Simulation summary

ωB97M-V//ωB97X-D3(BJ) gives the gas-phase dissociation SnMe3(OH)⁻ → SnMe3 + OH⁻ (remark: not checked against measurements; the ion is at best metastable) a dissociation energy at 0 K of 1.97 eV.
ωB97M-V//ωB97X-D3(BJ) gives the gas-phase dissociation WCl5(AsH3)⁺ → WCl4(AsH3)⁺ + Cl (remark: not checked against measurements; far from the other functionals) a dissociation energy at 0 K of 2.07 eV.
ωB97M-V//ωB97X-D3(BJ) predicts that the gas-phase dissociation ZnCl2(NCMe)⁺ → ZnCl(NCMe)⁺ + Cl (NCMe: acetonitrile) (remark: not checked against measurements) has a dissociation energy at 0 K of 0.80 eV.
ωB97M-V//ωB97X-D3(BJ) predicts that the gas-phase dissociation HfCp(NH2)⁺ → HfCp + NH2⁺ (remark: not checked against measurements) has a dissociation energy at 0 K of 9.62 eV.
ωB97M-V//ωB97X-D3(BJ) predicts that OH elimination from gaseous H₃PO₃⁺ yielding HOPHO⁺ (parent molecule: phosphonic acid) (remark: not checked against measurements) has a dissociation energy at 0 K of 2.66 eV.
ωB97M-V//ωB97X-D3(BJ) gives the gas-phase dissociation TaCl4(NEtMe)⁻ → TaCl3(NEtMe)⁻ + Cl (remark: not checked against measurements; a ground state's spin is unsure; spin-contaminated) a dissociation energy at 0 K of 4.69 eV.
ωB97M-V//ωB97X-D3(BJ) gives the gas-phase dissociation SbCl2(NCO)⁻ → SbCl(NCO) + Cl⁻ (remark: not checked against measurements) a dissociation energy at 0 K of 1.74 eV.
ωB97M-V//ωB97X-D3(BJ) gives the gas-phase dissociation SiCl3(dmp)⁻ → SiCl2(dmp) + Cl⁻ (dmp: 3-dimethylaminopropyl) (remark: not checked against measurements) a dissociation energy at 0 K of 1.30 eV.